YLaPdCu in F-43m
functional: optB88-vdW
density of states within about 0.2 eV of the Fermi level: 0.782 states/eV per atom
mean Fermi velocity: 4.234 10⁵ m/s

YAlGe in P-62m
functional: OFR2
density of states within about 0.2 eV of the Fermi level: 0.334 states/eV per atom